## Fe2TcAl (space group Fm-3m)
r2SCAN with spin-orbit coupling, self-consistent results
self-consistent r2SCAN magnetocrystalline anisotropy constant K: 0.96 MJ/m³
MCA energy per magnetic atom calculated self-consistently with r²SCAN: 0.154 meV

## Fe4Ni15Zn (space group P4/mmm)
r2SCAN with spin-orbit coupling, self-consistent results
self-consistent r2SCAN magnetocrystalline anisotropy constant K: -0.21 MJ/m³
MCA energy per magnetic atom calculated self-consistently with r²SCAN: -0.015 meV

## Al4Ir2Mn (space group R-3m)
r2SCAN with spin-orbit coupling, self-consistent results
self-consistent r2SCAN magnetocrystalline anisotropy constant K: -3.25 MJ/m³
MCA energy per magnetic atom calculated self-consistently with r²SCAN: -2.112 meV

## Al2Fe3Ge (space group P-3m1)
r2SCAN with spin-orbit coupling, self-consistent results
self-consistent r2SCAN magnetocrystalline anisotropy constant K: 1.75 MJ/m³
MCA energy per magnetic atom calculated self-consistently with r²SCAN: 0.267 meV